Calculated properties

* Ba2ScNpO6 (C2/m): r2SCAN hull distance 0.0 meV per atom, cohesive energy of the solid 6.42 eV/atom, density 7.11 g/cc, E_form (SOC) -3.491 eV/atom
* Hf1 Li4 O6 Ti1 (C2): r2SCAN hull distance 21 meV per atom, cohesive energy of the solid 5.78 eV/atom, density 5.11 g/cc, E_form (SOC) -2.917 eV/atom